Calculated properties

compound	space group	case	functional	remark	result
OH/H-terminated Ge(100)-(2×1) (one of each per dimer, all OH on the same side of the dimer row)	-	O atom (in HO4Ru; bonded to Ru) of reacted RuO4 (turned into HO4Ru (with H from the slab, on Ge)), θ = 0.78 nm⁻²	PBEsol ΔSCF on r2SCAN+rVV10 geometries	its lab check passed, but had no case like this; other products may be lower; less sure, as electrons probably drifted into a level that the hole pulls down	E_B(O 1s) (adsorbate-free surface E_vac = 0, calibrated to one experimental line) 535.41 eV
elementary step AlCl3* → AlCl2* + Cl* on NiAl(110) (Al/Ni termination, CH2CHCH2 precoverage 3.2 nm⁻²)	-	in-plane cell area 0.94 nm²	RPBE//rev-vdW-DF2	the surface itself rearranges	intrinsic activation energy of the surface step, from the adsorbed reactant 0.49 eV; transition-state energy relative to that on the clean surface, both referenced to the gas phase 0.54 eV
pristine (010) facet of β-phase Ga2O3	-	C atom (bonded to 3 H and C; one of 2 alike) of intact adsorbed iPrOH, θ = 0.73 nm⁻²	r2SCAN on r2SCAN+rVV10 geometries	the surface is metastable, as it has a lower form	atoms-in-molecules (AIM) charge on C in the ground state -0.04 e; final-state Bader charge of C, including the core-hole charge -1.13 e; increase in the adsorbate's Bader electron population with the core hole (an overestimate of the charge transfer) 0.10; full span of initial-state C 1s XPS shifts within the set of like atoms (highest − lowest) 0.13 eV
wurtzite Al0.75Sc0.25N doped with Si (6.25% of cation sites), charge-compensated by cation vacancies (2.08% of cation sites)	-	(0001) epitaxial film, biaxial strain of 0%, alloy modelled by one Al32Sc12Si3N48 SQS, spatially uniform P reversal passing through hexagonal BN-like layers	r2SCAN	not checked against measurements	polarization reversal barrier 294.0 meV per formula unit; reaction energy of polarization switching, E_final − E_initial, without dopant rearrangement -0.6 meV per formula unit; c-axis spontaneous polarization, half the polarization change on switching 116.9 μC/cm2
C solute at the Σ9 (114)[1-10] STGB in fcc Ir	-	0.8 at/nm² of solute	PBEsol	the same calculation in r2SCAN missed its lab check; a lower structure may exist	E_seg at the most stable site (reference: most stable site in bulk Ir, negative = bound) -1.65 eV
ordered Hf0.5Zr0.5O2	Cmmm	In-for-Zr substitution (In_{Zr})	r2SCAN	-	Bader charge of the In atom in charge state +1 1.98 e
gaseous ReCl4	-	name: rhenium tetrachloride	G0W0@ωB97X-D3(BJ)//ωB97X-D3(BJ)	not checked against measurements	IE of occupied level 7, numbered from the top with degenerate levels merged 12.8 eV; IE of occupied level 8, numbered from the top with degenerate levels merged 13.1 eV; IE of occupied level 9, numbered from the top with degenerate levels merged 13.5 eV; IE of occupied level 10, numbered from the top with degenerate levels merged 13.6 eV; IE of occupied level 11, numbered from the top with degenerate levels merged 13.9 eV; IE of occupied level 12, numbered from the top with degenerate levels merged 14.2 eV
F-covered AlN(0001) having three F atoms for each four uppermost Al	-	ligand transfer F* + BCl3 → Cl* + BFCl2, which hands Cl to a top Al atom (originally bonded to 3 N and 3 F), surface area of 1.33 nm² per cell	RPBE//r2SCAN+rVV10	r2SCAN+rVV10 missed its lab check on barriers; a higher saddle may lie on the way; the polar slab has an unscreened field	reaction barrier with respect to the adsorbed reactant 0.61 eV; saddle-point energy relative to the separated reactants -0.10 eV; reverse barrier from the adsorbed products 0.58 eV
Nb	Im-3m	vacancy-mediated migration of Cd, on the Nb sublattice, in a pair with one Nb vacancy	optB86b-vdW on r2SCAN geometries	not checked against measurements	migration barrier in all three dimensions 0.68 eV; peak energy of the highest impurity–vacancy exchange step, measured from the most strongly bound impurity–vacancy pair 0.62 eV; E_b(solute–vacancy), with E_b > 0 for attraction 0.24 eV
C	Fd-3m	Co on C's site at the Lomer edge dislocation, Burgers vector 1/2⟨110⟩, line along ⟨110⟩, glide plane (001), core structure: 5/7 ring, one defect per 10.1 Å of line	r2SCAN	this method missed its lab check in Si; the crystal between the cell's cores is strongly sheared	segregation energy from the bulk (charge state 0) to the dislocation core (charge state -1), Fermi level at mid-gap, sign chosen so that positive means attraction 5.01 eV; defect–dislocation binding energy for q = +1, positive for attraction 3.45 eV; defect–dislocation binding energy for q = 0, positive for attraction 4.84 eV; defect–dislocation binding energy for q = -1, positive for attraction 5.78 eV; defect–dislocation binding energy for q = -2, positive for attraction 6.49 eV
m-ZrO2	-	Si-Ta pair (Si_{Zr}–Ta_{Zr}), charge +1, C1 symmetry, local vibrational mode: the 2nd highest of 2, mainly a stretch of O-Si	r2SCAN	its lab check passed, but had no case like this	isotopic shift Δν in the harmonic approximation (³⁰Si relative to ²⁸Si at the Si atom of the defect) -7.4 cm^-1; harmonic isotopic shift on replacing ¹⁶O with ¹⁸O at a site 1.65 Å from the defect's Si -28.7 cm^-1
silanol-terminated SiO2 (α-cristobalite, (101) face) with 4.9 single ≡Si–OH sites per nm²	-	C atom (in C9H17N2O3Ti; bonded to H, O and 2 C; one of 2 alike) of the adsorbed product of the step O-Ti(C5H5)(NMe2)2* + O3 → O-Ti(NMe2)2(C5H5O3)* (earlier: TiCp(NMe2)3 binds at O-H and loses NMe2 as HNMe2), θ = 0.61 nm⁻²	PBEsol ΔSCF on r2SCAN+rVV10 geometries	its lab check passed, but had no case like this; the product may have lower forms	E_B(C 1s) (adsorbate-free surface E_vac = 0, calibrated to one experimental line) 291.97 eV
N2 adsorbed on hydroxylated bixbyite In2O3(111) with 3.4 × 10¹⁴ bridging OH per cm²	-	associative (non-dissociative) adsorption at 0.56 nm⁻²	ωB97M-V//r2SCAN+rVV10	not checked against measurements	adsorption energy (negative if bound) -0.20 eV
SiH2I–I bond-breaking step SiH2I2* → SiH2I* + I* on Si-terminated CoSi2(111) with 6.3 CH2CHCH2 nm⁻² preadsorbed	-	in-plane cell area 1.12 nm²	harmonic transition-state theory on optB88-vdW//rev-vdW-DF2	the same calculation in rev-vdW-DF2 missed its lab check on clean surfaces' barriers; the surface itself rearranges; the search may have missed a lower arrangement of the layer; a lower path may have been missed; no saddle, and the path may rise further	log10 of the forward rate constant in s⁻¹ at 200 °C -8.7; log10 of the forward rate constant in s⁻¹ at 300 °C -4.7; log10 of the forward rate constant in s⁻¹ at 400 °C -1.9; log10 of the reactive sticking coefficient at 300 °C, neglecting site blocking by the layer -16.3
interstitial O near the interface of amorphous ZrO2 on amorphous Al2O3	-	4.3 Å into the amorphous ZrO2 from interface 1, bonded to 1 O + 2 Zr at charge +2, bonded to 3 Zr at charge -2	r2SCAN	one site in one model; shallow levels aren't counted; includes a wider rearrangement of the stack; the defect moves or rebonds away from this site; its depth differs with its charge	q(E_F = E_VBM), a-ZrO2 2 e; q at E_F = E_CBM of amorphous ZrO2 -2 e
MoOF4(ads) → MoOF3(ads) + F(ads) on Mo(110) at a CH3 precoverage of 7.1 nm⁻²	-	in-plane cell area 1.12 nm²	harmonic transition-state theory on RPBE//rev-vdW-DF2	the barrier may be too high, as the path starts above the reactants' lowest state; the layer rearranges into a higher form than its reference, and a lower one may exist; any barrier to entering the layer is left out; may be too fast, as any rise to the separated fragments isn't counted	log10 of the reactive sticking coefficient at 300 °C, neglecting site blocking by the layer -14.6